Simulation summary

With DFT (PBE), we obtain for a (11-20)-oriented surface of YbTlSSe (space group R3m) (slab thickness = 4.2 Å) a mean distance to the nearest neighbour of 2.713 Å, a distance between the film's outermost nuclei of 2.403 Å and a shortest distance between two atoms of 2.662 Å.
Calculations on S_Cl (next to 1 Mg and 2 Zn) in a sheet of Mg2ZnCl6 (1 in every 18 substituted) with DFT (PBE) yield a lattice constant a of 3.647 Å, a lattice constant b of 19.09 Å, a height between the outermost atoms of 2.833 Å, a mean distance from the doped site to its 3 nearest neighbours of 2.424 Å and a change in area per atom of 1.270 %.